DFT results

Na₁₄Cd₃Sb₄O₂₀ (P1) / r²SCAN / energy of formation -1.72 eV per atom
Bi₂Cr₅O₁₈ (P1) / HSE / theoretical band gap 3.01 eV
GdMgZn₂N₁₆H₃₂Cl₈ (C2/m) / r2SCAN+rVV10 / bulk modulus 23 GPa
Cu₂CdGeSe₂S₂ (C2), (1 0 0) surface plane / r2SCAN+rVV10 / semilocal electron affinity 4.43 eV / semilocal ionisation energy 4.89 eV
Co₂ZnGe (Fm3̄m) / r²SCAN / density 9.22 g/cm³ / energy above competing phases 50 meV/atom / cohesive energy 3.73 eV/atom / states at Fermi level 0.34 per eV per atom
Ru₃IrTe₆Se₂ (R3̄) / r²SCAN / shear modulus 85 GPa / Young's modulus 209 GPa
Ta₂InC (R3̄m) / r²SCAN / net moment 0.00 μB per atom
Ni₉IrPt₂ (C2/m) / r²SCAN / energy of formation -0.06 eV per atom